Simulation summary

HSE gives neutral V_Ru (next to 4 Al, 2 Nb and 2 Ti) in monoclinic Ti2NbRu6Al3 intermetallic [C2/m, no. 12] (supercell of 24 atoms) a DOS within ~0.4 eV of EF of 0.420 states/eV per atom. DFT-LDA gives Bi substituting for Pt (site 3 of 3) in VPt3Se5Te3 [P3m1] (1 in 9) a DOS within ~0.4 eV of EF of 0.446 states/eV per atom, a spin polarisation of the electronic states near the Fermi level of 42.30 %, a M_tot per cell of 4.29 μB and a maximum local spin moment of 1.517 μB. r²SCAN predicts that Ge7C5 [Cm] (remark: doubtful) has a DOS within ~0.4 eV of EF of 0.109 states/eV per atom. r²SCAN predicts that Cu substituting for Pt in La3IrPt [C2/m] (1 in 6) has a DOS within ~0.4 eV of EF of 0.761 states/eV per atom.